Calculated properties

KB₄CN₃ (Cmcm) / HSE / calculated bandgap: 2.60 eV
Ba4Nb6O19 (I23) / HSE / magnetic moment: 0.00 μB/atom
Al₂BaSe₄ (I4̄) / HSE / calculated bandgap: 3.95 eV
Y₄Te₄I (I4/m), compare: mixture / LDA / volume in the local-density approximation: 29.45 Å^3/atom / LDA-calculated formation enthalpy ΔHf at 0 K: -1.429 eV atom⁻¹